Simulation summary

crystal  symmetry  case  method  bulk modulus B [GPa]
Sc2CuAl3 intermetallic  Cm  -  MACE-MPA-0 (machine-learned potential)  79
ZrAg5 intermetallic  P4/mmm  -  DFT-PBEsol  116
hafnium zirconium tungsten nitride (Hf2ZrWN4)  Pmm2  -  DFT-PBEsol  300
Ba2H2Br3Cl  Pm  -  DFT-PBEsol  29
BaSrAuAg intermetallic  F-43m  -  HISS  29
Ta4Ge3P  C2  -  DFT-PBEsol  181
OsGaTl intermetallic  I4mm  -  PET-OMat-S (machine-learned potential)  84
Mg3Rh2PdIn3 intermetallic  P-62m  -  DFT-PBEsol  103
Y2Ru2Ga intermetallic  Immm  -  DFT-PBEsol  120
bismuth oxyselenide (Bi2O2Se)  I4/mmm  at 5 GPa  DFT-PBEsol  112
B4PAsSb2  Amm2  -  PET-MAD-S 1.6+D3(BJ) (machine-learned potential)  130
Ga2Te3  Imm2  -  DFT-r2SCAN  26
nickel arsenide (Ni2As)  Fm-3m  -  GAM  128
Hf2BC  Amm2  -  DFT-PBEsol  220
cesium calcium manganese bromide (Cs2CaMnBr6)  P-3m1  -  DFT-PBEsol  11
V7Pt  I4/mmm  -  DFT-HSE06  232
Na8SeS3  Pm-3m  -  DFT-PBEsol  29
NbIrAgAl  F-43m  -  PET-OMat-S (machine-learned potential)  181
Na3TaSe2Po2  Fmm2  -  PET-MAD-S 1.6 (machine-learned potential)  19
sodium gold hydride (Na2AuH5)  I4mm  -  DFT-PBEsol  21
HfTe2S  P2_1/m  -  rVV10  42
strontium bismuth bromide (Sr3BiBr3)  Pm-3m  -  HISS  27
HgZn3SeTe3  Pmm2  -  HISS+SOC  53
KLaSi2O6  Fm-3m  -  DFT-PBEsol  229